Computed values

KSbO3 (potassium metaantimonate) (R-3, no. 148) was studied in LDA, where its mean electron effective mass equals 0.45 electron masses.

A 2D slab of In4TeSeS2 (Cm, no. 8) (1-layer) was studied in LDA, where its mean electron effective mass equals 0.20 electron masses.

Si5C7 (P1, no. 1) was studied in LDA, where its mean electron effective mass equals 0.52 electron masses.

InAl2GaO6 (Cm, no. 8) was studied in PBE, where its mean electron effective mass equals 0.31 electron masses.

Ge3Hf3N8 (C2) was studied in LDA, where its mean electron effective mass equals 0.57 electron masses.

Within PBEsol+D3(BJ), a 2D slab of Cd2ZnCl6 (C2/m, no. 12) (1-layer) is found to have a mean electron effective mass of 0.45 electron masses.

Within PBE, LuAl3O6 (Cm) is found to have a mean electron effective mass of 0.37 electron masses.

Within PBEsol, BaCa2F6 (P-3m1) is found to have a mean electron effective mass of 0.52 electron masses.

Within PBE, In3Al2AsP4 (Cm, no. 8) is found to have a mean electron effective mass of 0.09 electron masses.

A 2D slab of W2SSe2Te (Cm, no. 8) (layer count 2) was studied in r2SCAN+D3(BJ), where its mean electron effective mass equals 0.43 electron masses.

A 2D slab of BiTeI (bismuth tellurium iodide) (P3m1, no. 156) (1-layer) was studied in PBE+D3(BJ), where its mean electron effective mass equals 0.19 electron masses.

magnesiochromite (magnesium chromite) was studied in r2SCAN (remark: not the ground state), where its mean electron effective mass equals 1.03 electron masses.

HfZrS4 (Pc) was studied in LDA, where its mean electron effective mass equals 0.85 electron masses.

Within LDA, Li3P (trilithium phosphide) (P6/mmm, no. 191) is found to have a mean electron effective mass of 0.38 electron masses.

ZrSiN2O (Cm, no. 8) was studied in PBEsol, where its mean electron effective mass equals 1.17 electron masses.

Within PBE+D3, a 2D slab of Sb4Te5S is found to have a mean electron effective mass of 0.12 electron masses.

Te2MoO9 (P-3m1) was studied in PBEsol, where its mean electron effective mass equals 0.23 electron masses.

Mo3SSe3Te2 (Cm, no. 8) was studied in PBE+D3(BJ) (remark: doubtful), where its mean electron effective mass equals 0.61 electron masses.

Within PBE, Zn4HfSnO8 (F-43m, no. 216) is found to have a mean electron effective mass of 0.20 electron masses.

Ga2TeSe (P63mc, no. 186) was studied in SCAN (remark: doubtful), where its mean electron effective mass equals 0.13 electron masses.

Within PBE, LaGe2TaO8 (I-4m2) is found to have a mean electron effective mass of 0.41 electron masses.

Ga2AlInO6 (R3, no. 146) was studied in PBEsol, where its mean electron effective mass equals 0.23 electron masses.

Pb3Hf2TiO9 (Cm, no. 8) was studied in WC (remark: doubtful), where its mean electron effective mass equals 0.41 electron masses.

Within PBE+D3(BJ), a 2D slab of BiSbSe2Te (C2/m, no. 12) (layer count 2) is found to have a mean electron effective mass of 0.10 electron masses.